Computed values

crystal; system; functional; remark; +2/0 ionization level above the VBM of bixbyite In2O3 [eV]
interstitial O near the interface of amorphous Al2O3 on bixbyite In2O3(001); 2.7 Å into the amorphous Al2O3 from interface 2, bonded to 1 Al + 1 In + 1 O at charge +2, bonded to 2 Al + 2 In at charge -2; TASK; "one site in one model; the glass itself may hold the carrier; not converged with the cell's size; its depth differs with its charge; the same calculation in HSE06 missed its lab check"; 0.52